the transition state in the aqueous cleavage of the Si-Ge bond of SiH2(GeH3)-GeH3 (a cluster model of SiGe) by two HF, 3 further explicit waters, etchant at 1 mol/L, its parts already together, direct path with no adduct; at this point: Si-F forms, Si-Ge breaks and 5 H transfers by B3LYP-D4/C-PCM -> Si-Ge distance (bond to the leaving group) 3.475 Å, magnitude of the imaginary frequency 249 cm-1, Si-F distance (forming bond) 1.666 Å, angle between the forming bond and the bond to the leaving group 167 degrees
V_N near the Si3N4/Si(001) interface, 0.2 Å from interface 2 in a-Si3N4, coordinated by 3 Si by HISS (remark: one site in one model; a metastable level in HSE06; the same calculation in HSE06 missed its lab check) -> transition level above valence band of Si (+3/+2) 0.13 eV
gaseous TaO2Cl, name: chlorodioxotantalum by ωB97X-D3(BJ) -> Ta-O distance (center to ligand) 1.723 Å, Ta-Cl distance 2.319 Å, Cl-Ta-O angle 113 degrees, O-Ta-O angle 108 degrees
aqueous reaction between SiF3(Si(SiH3)3) and H2O yielding SiF3(OH) plus SiH(SiH3)3, 1 M in pure H2O, no dissociation, no explicit solvent waters by DLPNO-CCSD(T)/CBS//B3LYP-D4 plus ωB97M-V/SMD solvation (remark: checked against only a few measurements) -> Gibbs energy of reaction at 25 °C -107.5 kJ/mol